According to DFT-HSE06, a rhombohedral BiSn2Zn(11-20) slab (R3m) (6.5 Å thick film) (remark: doubtful) has a near-Fermi-level density of states (DOS, window half-width ≈ 0.2 eV) of 0.231 states/eV per atom. At the optB86b-vdW+SOC level, a trigonal Al2CeGe2(11-20) slab (P-3m1) (6.4 Å thick film) (remark: doubtful: it includes the strain energy of another functional's geometry) shows a γ_surf of 1.10 J m⁻². According to DFT-PBEsol, a vanadium substitutional on Ni in ilmenite-type TiNiO3 (on 1 of 8 sublattice sites) has an energy of substitution of -3.05 eV. At the MACE-MPA-0 (machine-learned potential) level, Ni3In4 (C2/m) shows a Hill shear modulus of 31.22 GPa, an E_VRH of 81.88 GPa, a polycrystalline Poisson's ratio ν (Hill average) of 0.311, a longitudinal sound speed in the polycrystalline material of 3.743 km/s, a polycrystalline transverse sound velocity of 1.960 km/s and a Debye characteristic temperature from elastic data of 246.6 K. At the N12 level, a neutral P monovacancy in hexagonal NiYP (P63/mmc) (pure-element reservoirs, 36-atom supercell) (remark: doubtful: it includes the strain energy of another functional's geometry) shows a defect formation enthalpy ΔH_f of 4.37 eV. According to DFT-r2SCAN, a neutral Ca-on-Sr antisite in SrCaPd4In2 (P-6m2) (32-atom cell) has a near-Fermi-level density of states (DOS, window half-width ≈ 0.4 eV) of 0.442 states/eV per atom. At the DFT-HSE06 level, a rhombohedral InSc2S(11-20) slab (R-3m) (5.3 Å thick film) shows a near-Fermi-level density of states (DOS, window half-width ≈ 0.2 eV) of 0.564 states/eV per atom. At the DFT-PBEsol level, a P substitutional on N (next to 1 Si) in rhombohedral HfGe4SiN8 (R3m) (on 1 of 32 sublattice sites) shows a calculated width of the largest electronic gap close to E_F of 0.317 eV and a calculated energy separation between the highest filled and lowest empty states of 0.317 eV. At the rev-vdW-DF2 level, an orthorhombic MoHfN2(010) slab (Pnma) (7.5 Å thick film) shows a work function φ of 4.07 eV. According to DFT-r2SCAN, tetragonal Ag2MgGeO4 (I-4) has an electron effective mass m* of 0.30 m₀. According to DFT-r2SCAN, the (110) surface of Cd2ZnSSe2 (Cmc21) (6.2 Å film) has an electron affinity χ of 3.70 eV. According to DFT-HSE06, neutral Ag on the Zn site (14-fold site) in orthorhombic Zn3AgRh2 (Cmmm) (supercell size: 24 atoms) has a near-Fermi-level density of states (DOS, window half-width ≈ 0.4 eV) of 0.166 states/eV per atom. At the DD-RSH-CAM level, In substituting for Al (site 3 of 4) in GaAl4P2As3 (Cm) (1 in 12) shows a calculated width of the largest electronic gap close to E_F of 2.265 eV and a calculated energy separation between the highest filled and lowest empty states of 2.265 eV. According to DFT-HSE06, neutral Cd on the Zn site in monoclinic ZnCdMgO3 (C2/m) (supercell size: 36 atoms) has an average outward displacement of the defect's nearest neighbors of 0.094 Å and a greatest distance moved by any host atom of 0.122 Å. According to DFT-PBEsol, Sr substituting for La (8-fold site) in La3Pd2Sn4 (C2/m) (1 in 12) has a near-Fermi-level density of states (DOS, window half-width ≈ 0.4 eV) of 0.591 states/eV per atom. At the r2SCANh level, a neutral Ga vacancy (site 2 of 8) in Ga8Se3S5 (P1) (32-atom cell) shows a calculated energy separation between the highest filled and lowest empty states of 0.000 eV. At the PBEsol+SOC level, a tetragonal TiNdGe(001) slab (P4/nmm) (7.8 Å thick film) (remark: doubtful: the run may have ended in a false, metastable or unconverged electronic or spin state) shows a near-Fermi-level density of states (DOS, window half-width ≈ 0.2 eV) of 3.249 states/eV per atom, a largest local spin magnetic moment μ_spin of 3.107 Bohr magnetons and a largest absolute orbital contribution to an atom's magnetic moment of 2.702 Bohr magnetons. According to DFT-r2SCAN, an orthorhombic Ag7Pt3(110) slab (Pmm2) (6.9 Å thick film) has a γ_surf of 1.12 J m⁻². According to PBEsol+D3(BJ), a sheet of Bi2S2Se (R-3m) (1 layer) has a VBM depth below vacuum of 6.23 eV. According to PET-OMat-S (machine-learned potential), monoclinic Sn2CaRb2Se4 (C2/m) has a softest optical mode frequency at q = 0 (negative if unstable) of 22.49 cm⁻¹. At the TM level, a tetragonal AuPtTi(100) slab (P4/nmm) (10.1 Å thick film) (remark: doubtful: it includes the strain energy of another functional's geometry) shows a γ_surf of 2.56 J m⁻². According to DFT-PBEsol, a Ge substitutional on Si in tetragonal Ru3WSi2 (P4/mmm) (5.56% Ge doping) (remark: doubtful) has a near-Fermi-level density of states (DOS, window half-width ≈ 0.4 eV) of 0.435 states/eV per atom. According to HISS, a monoclinic ZrInAgTe3(010) slab (P21/m) (4.1 Å thick film) (remark: doubtful: it includes the strain energy of another functional's geometry) has a γ_surf of 0.23 J m⁻². According to DFT-PBEsol, a Fe substitutional on Co in cubic PtCoBa2O6 (Fm-3m) (on 1 of 4 sublattice sites) (remark: not the ground state) has an energy of substitution of -1.45 eV.